Computed values

When LaYS2 in P4/mmm, No. 123 is calculated with SOGGA11, the atomic volume is 22.5 Å3/atom.
We ran HLE17 on KCd2GaSe4 in I-4 and found that its electron effective mass is 0.21 m_0.